DFT results

At the DFT-PBEsol level, the (101) facet of Co4Fe2CGe2 [I4/mmm, #139] (film 8.3 angstroms in thickness) shows a density of states within about 0.2 eV of the Fermi level of 1.094 states/eV per atom, a spin polarisation near the Fermi level of -29.97 % and a largest spin moment on one atom of 2.147 μB. According to DFT-r2SCAN, scheelite SrWO4 [I41/a] has an elastic constant C44 of 34.85 GPa, a Poisson's ratio (Hill average) of 0.293, a longitudinal speed of sound in a polycrystal of 4.394 km/s, a transverse speed of sound in a polycrystal of 2.377 km/s and an elastic Debye temperature of 322.0 K. At the DFT (LDA) level, a two-dimensional structure of ordered In0.875Ga0.125Se (remark: doubtful) shows an ionization potential of 6.04 eV. According to DFT-HSE06, the (110) facet of Mg4Sr [I4/m, #87] (film 15.2 angstroms in thickness) has a density of states within about 0.2 eV of the Fermi level of 0.495 states/eV per atom. At the r²SCAN-L level, Mo substituting for Hf (site 3 of 4) in Hf7C2N5 [I4/mmm] (7.14% Mo) shows a density of states within about 0.4 eV of the Fermi level of 0.288 states/eV per atom. According to DFT-HSE06, the (100) surface of InGaWO6 [P-421m] (9.4 Å film) has an electron affinity of 5.34 eV. At the DFT-r2SCAN level, a neutral Sc-on-Al antisite in Al3MoSc2 [R-3m, #166] (calculated in a cell of 24 atoms) shows a density of states within about 0.4 eV of the Fermi level of 0.759 states/eV per atom. At the rMS-RPBEl level, Sn substituting for Ga (site 1 of 3) in La2Pt3InGa4 [C222] (1 in 12) (remark: doubtful: it includes the strain energy of another functional's geometry) shows a substitution energy of 0.20 eV. At the DSH level, Cu2ScLuO2SeS [Imm2, #44] shows a calculated band gap of 2.80 eV. At the DFT-PBEsol level, Hg3STe2 [Cmc21, #36] shows a formation energy of -0.15 eV per atom. According to DFT-r2SCAN, the (010) facet of Cr2O3 [Immm, #71] (film 3.9 angstroms in thickness) (remark: not the ground state) has a net magnetic moment of 1.20 μB per atom. According to DFT-PBEsol, the (100) facet of Cu4Ti [I4/m, #87] (film 11.6 angstroms in thickness) has a work function of 4.59 eV.